{"formula": "TiN(100)–1L-ZrSe₃ interface", "xc": "r2SCAN+rVV10", "remark": "the sheet didn't stay whole", "Wad (unrelaxed) [J/m^2]": 1.419, "equilibrium interlayer distance deq [Å]": 2.834, "work function Φ of the contact [eV]": 2.865, "vacuum level shift on adding the 2D layer [eV]": 2.091}
{"formula": "monolayer phosphorene on NbN(100)", "xc": "r2SCAN+rVV10", "Wad (unrelaxed) [J/m^2]": 1.413, "equilibrium interlayer distance deq [Å]": 2.766, "work function Φ of the contact [eV]": 3.275, "vacuum level shift on adding the 2D layer [eV]": 0.887}
{"formula": "NiSi₂(111)–1L-α-In₂Se₃ (tetrahedral In down) interface", "xc": "r2SCAN+rVV10", "Wad (unrelaxed) [J/m^2]": 0.287, "equilibrium interlayer distance deq [Å]": 3.205, "work function Φ of the contact [eV]": 4.737, "vacuum level shift on adding the 2D layer [eV]": 1.150}
{"formula": "Ta₂Se–1L-SnS₂ interface", "xc": "r2SCAN+rVV10", "Wad (unrelaxed) [J/m^2]": 0.361, "equilibrium interlayer distance deq [Å]": 3.197, "work function Φ of the contact [eV]": 3.766, "vacuum level shift on adding the 2D layer [eV]": 1.382}